{"compound": "C₁₆H₁₅NO₃S₂", "space_group": "P-1", "method": "r2SCAN+rVV10", "mean electron mass [m_e]": 6.20}
{"compound": "ordered Ga₀.₆₂₅Al₀.₃₇₅", "space_group": "C2/m", "method": "DFT (r2SCAN)", "unscreened plasma energy of free electrons [eV]": 11.55, "least unscreened plasma energy over polarisations [eV]": 11.08, "lowest plasmon [eV]": 14.41, "plasmonic quality −ε1/ε2 at 633 nm": 3.6, "sunlight absorbed by an opaque piece [%]": 6, "daylight through a 10 nm film [%]": 7}
{"compound": "NaHgBi", "space_group": "F-43m", "method": "hybrid DFT (HSE06)", "calculated band gap [eV]": 0.0}
{"compound": "HfTaMo6", "space_group": "Amm2", "method": "DFT (r2SCAN)", "bulk modulus [GPa]": 238}
{"compound": "Mn₃O₈Zn₂", "space_group": "Pmn2₁", "method": "r2SCAN+U", "bulk over shear modulus": 2.54, "longitudinal sound speed [km/s]": 6.85, "transverse sound speed [km/s]": 3.48, "mean sound speed [km/s]": 3.90, "Debye temperature [K]": 536, "minimum lattice thermal conductivity [W/(m K)]": 1.6}
{"compound": "AsAuOSe", "space_group": "P2₁", "method": "DFT (r2SCAN)", "mean electron mass [m_e]": 1.00}
{"compound": "FN₂Ti₂", "space_group": "I4/mmm", "method": "DFT (r2SCAN)", "mean Bader charge (Ti) [e]": 2.03, "mean Bader charge (N) [e]": -1.66, "mean Bader charge (F) [e]": -0.75}
{"compound": "Ir₃Mn", "space_group": "Pmm2", "method": "DFT (r2SCAN)", "energy of formation [eV/atom]": -0.2}
{"compound": "C2H8BrN", "space_group": "C2/c", "method": "r2SCAN+rVV10", "mean electron mass [m_e]": 1.10}
{"compound": "FeIrZr₄", "space_group": "I422", "method": "r2SCAN + SOC", "magnetic anisotropy constant [MJ/m³]": 1.69, "magnetic anisotropy energy [meV per magnetic atom]": 1.3}
{"compound": "AsIn₃S₃", "space_group": "Cm", "method": "hybrid DFT (HSE06)", "calculated least direct gap [eV]": 1.31, "calculated band gap with spin-orbit coupling [eV]": 1.25}
{"compound": "rhenium pentabromide", "space_group": "P-1", "method": "r2SCAN+rVV10", "mean Bader charge (Re) [e]": 1.53, "mean Bader charge (Br) [e]": -0.31}
{"compound": "F₉K₃Mg₂Mn", "space_group": "P-3m1", "method": "hybrid DFT (HSE06)", "sizes of the largest moments within atomic spheres (Mn) [μB]": 4.26}
{"compound": "Br₂LaO₂Y", "space_group": "P4mm", "method": "r2SCAN+rVV10", "mean electron mass [m_e]": 0.97}
{"compound": "SrGaSi", "space_group": "Pmmm", "method": "DFT (r2SCAN)", "states at the Fermi level [per eV per atom]": 0.33}
{"compound": "GdMg₃", "space_group": "Fm-3m", "method": "DFT (r2SCAN)", "interband ε2 (3 eV)": 12, "interband ε2 (5 eV)": 4.5}
{"compound": "C19H13BF2N2O2", "space_group": "Cc", "method": "r2SCAN+rVV10 shifted to the HSE06 gap", "calculated onset above band gap [eV]": 0.02, "onset of direct absorption at 10 per μm [eV]": 2.38, "direct absorption at 589 nm [per μm]": 0.00, "efficiency of an ideal solar cell 0.5 μm thick by direct absorption [%]": 14.6}
{"compound": "BLa₂Pt₈", "space_group": "Amm2", "method": "DFT (r2SCAN)", "absorption of a small sphere in water (400 to 700 nm) [μm²/μm³]": 14, "absorption of a small sphere in water (700 to 1350 nm) [μm²/μm³]": 4.0}
{"compound": "Gd5O4(TeO3)2Br3", "space_group": "C2/m", "method": "hybrid DFT (HSE06)", "calculated least direct gap [eV]": 4.61, "calculated band gap with spin-orbit coupling [eV]": 4.53}
{"compound": "Al₉KO₁₄", "space_group": "P2₁/c", "method": "DFT (r2SCAN)", "energy above hull [meV/atom]": 16, "cohesive energy [eV/atom]": 6.26, "density [g/cm³]": 3.24}
{"compound": "B₂C₂La", "space_group": "P4/mbm", "method": "DFT (r2SCAN)", "colour CIELAB (L*)": 56, "colour CIELAB (a*)": 7, "colour CIELAB (b*)": 0.00, "colour CIELAB (C*)": 7}
{"compound": "GaY", "space_group": "Cmcm", "method": "DFT (r2SCAN)", "shear modulus [GPa]": 49.4, "Young's modulus [GPa]": 121, "Poisson ratio": 0.22, "density [g/cm³]": 5.51, "hydrostatic bulk modulus [GPa]": 72.2, "universal anisotropy index": 0.34}
{"compound": "AsCCoNa₃O₇", "space_group": "P2₁", "method": "r2SCAN+U", "field gradient Vzz (Co) [×10²¹ V/m²]": 9.36, "field gradient's asymmetry (Co)": 0.55, "quadrupole coupling size (Co) [MHz]": 95.0, "highest NQR line (Co) [MHz]": 19.7, "field gradient Vzz (C) [×10²¹ V/m²]": 3.07, "field gradient's asymmetry (C)": 0.06}
{"compound": "Al₃Ni₂Th", "space_group": "P6/mmm", "method": "DFT (r2SCAN)", "shear modulus [GPa]": 83.8, "Young's modulus [GPa]": 207, "Poisson ratio": 0.24, "density [g/cm³]": 7.27, "hydrostatic bulk modulus [GPa]": 132, "universal anisotropy index": 0.08}
{"compound": "CuIn₂Zn", "space_group": "Amm2", "method": "DFT (r2SCAN)", "nearest neighbours (Cu–Zn) [Å]": 2.50, "nearest neighbours (Cu–In) [Å]": 2.70, "nearest neighbours (Zn–In) [Å]": 2.74}
{"compound": "GaPo₂Y", "space_group": "R-3m", "method": "r2SCAN+rVV10", "mean electron mass [m_e]": 0.45}
{"compound": "calcium gallate", "space_group": "Pna2₁", "method": "DFT (r2SCAN)", "electron density of states mass [m_e]": 0.37, "effective density of conduction states at 300 K [per cm³]": 5.7e+18, "distance to the next conduction band [eV]": 1.69, "hole mass [m_e]": 14, "hole density of states mass [m_e]": 15, "effective density of valence states at 300 K [per cm³]": 1.4e+21}
{"compound": "La3AuIn2", "space_group": "P4/mmm", "method": "DFT (r2SCAN)", "interband ε2 (0.5 eV)": 37, "interband ε2 (0.75 eV)": 34, "interband ε2 (1 eV)": 41, "interband ε2 (1.25 eV)": 34, "interband ε2 (1.5 eV)": 25, "interband ε2 (2 eV)": 22}
{"compound": "Ge₂LaRh₃", "space_group": "Imma", "method": "DFT (r2SCAN)", "reflectance (450 nm) [%]": 44, "reflectance (550 nm) [%]": 54, "reflectance (633 nm) [%]": 56, "reflectance (650 nm) [%]": 56}
{"compound": "CuScSi", "space_group": "P-62m", "method": "DFT (r2SCAN)", "electrons per atom (filled shells, Sc 3d)": 2.0, "band centre from the Fermi level (filled shells, Sc 3d) [eV]": -2.32, "electrons per atom (filled shells, Cu 3d)": 9.7, "band centre from the Fermi level (filled shells, Cu 3d) [eV]": -3.58, "electrons per atom (filled shells, Si 3p)": 3.5, "band centre from the Fermi level (filled shells, Si 3p) [eV]": -3.03}
{"compound": "CaCo6As4", "space_group": "P-6m2", "method": "DFT (r2SCAN)", "states at the Fermi level [per eV per atom]": 0.47}
{"compound": "HfLi₂MgO₄", "space_group": "I-4m2", "method": "r2SCAN shifted to the HSE06 gap", "refractive index at long wavelengths": 1.84, "electronic permittivity": 3.40, "refractive index at 589 nm": 1.87, "birefringence at long wavelengths": 0.063, "birefringence at 589 nm": 0.067, "Abbe number": 51}